| Compound | Space group | System | Method | Electron work function [eV] |
|---|---|---|---|---|
| (100) ThGe2 surface | Cmmm | 4.0 Å thick | PBEsol | 4.74 |
| CrTaSe4 | Pmn2_1 | 2D slab, number of layers: 1 | PBE | 5.19 |